Calculated properties

[DFT (PBEsol)] Zr2CuAs4 [P-4m2, tetragonal], biaxial ε∥ = -0.75%, (001) plane: density of states within about 0.2 eV of the Fermi energy = 0.252 states/eV per atom, total energy per atom referenced to zero strain = 1.180 meV atom⁻¹, average in-plane normal stress (+ tensile, − compressive) = -1.260 GPa
[DFT (LDA)] Zr4CuAg [P4/mmm]: density of states within about 0.2 eV of the Fermi energy = 0.703 states/eV per atom
[DFT (LDA)] B1 titanium carbide: density of states within about 0.2 eV of the Fermi energy = 0.148 states/eV per atom
[DFT (LDA)] NiAu2Zn3 [P4/mmm, tetragonal]: density of states within about 0.2 eV of the Fermi energy = 0.342 states/eV per atom
[optB88-vdW] WNi2 [Immm, orthorhombic], biaxial ε∥ = +2%, (001) plane: density of states within about 0.2 eV of the Fermi energy = 0.628 states/eV per atom, mean Fermi speed = 4.229 10⁵ m/s
[hybrid DFT (HSE06)] BaZnGa2Al [I-4m2, tetragonal]: density of states within about 0.2 eV of the Fermi energy = 0.277 states/eV per atom
[HISS] AuIn2 [Fm-3m, cubic]: density of states within about 0.2 eV of the Fermi energy = 0.288 states/eV per atom, mean Fermi speed = 14.29 10⁵ m/s
[hybrid DFT (HSE06)] MoPd4 [R-3m, rhombohedral]: density of states within about 0.2 eV of the Fermi energy = 0.806 states/eV per atom
[DFT (r2SCAN)] V6GeSi [Pm-3, cubic]: density of states within about 0.2 eV of the Fermi energy = 1.393 states/eV per atom
[DFT (PBEsol)] Ba2GaAl [R3m], +1.5% biaxial strain in the (0001) plane: density of states within about 0.2 eV of the Fermi energy = 0.710 states/eV per atom, total energy per atom referenced to zero strain = 3.530 meV atom⁻¹, average in-plane normal stress (+ tensile, − compressive) = 0.970 GPa
[DFT (LDA)] Cr3N [P6_322, hexagonal], biaxially strained by -4.5% in the (0001) plane, cell otherwise fixed: density of states within about 0.2 eV of the Fermi energy = 0.820 states/eV per atom, total energy per atom referenced to zero strain = 104.3 meV atom⁻¹, average in-plane normal stress (+ tensile, − compressive) = -42.35 GPa
[BEEF-vdW] Ca2Pd4SiGeSb2 [Amm2, orthorhombic]: density of states within about 0.2 eV of the Fermi energy = 0.455 states/eV per atom
[DFT (LDA)] Zr2CAs [P63/mmc]: density of states within about 0.2 eV of the Fermi energy = 0.632 states/eV per atom
[DFT (LDA)] GeSe (germanium selenide) [I4/mmm, tetragonal], under 2 GPa: density of states within about 0.2 eV of the Fermi energy = 0.210 states/eV per atom, mean Fermi speed = 7.258 10⁵ m/s
[hybrid DFT (HSE06)] Ta2GaC MAX phase, biaxially strained by +2.4% in the (0001) plane, cell otherwise fixed: density of states within about 0.2 eV of the Fermi energy = 0.334 states/eV per atom, total energy per atom referenced to zero strain = 22.46 meV atom⁻¹, average in-plane normal stress (+ tensile, − compressive) = 9.737 GPa
[DFT (LDA)] Ru2CuAg [Pmmm, orthorhombic]: density of states within about 0.2 eV of the Fermi energy = 1.239 states/eV per atom, mean Fermi speed = 3.321 10⁵ m/s